{"compound": "TiPdSi", "space_group": "P-6m2", "method": "DFT (LDA)", "near-Fermi-level density of states (DOS, window half-width ≈ 0.4 eV) [states/eV per atom]": 0.611}